First-principles data

At the HSE06+D3(BJ) level, VHgBr4 in C2/m (remark: not the ground state) shows a calculated band gap of 1.72 eV.
At the r2SCAN level, YRhPtPd in Pmmm shows a calculated band gap of 0.00 eV.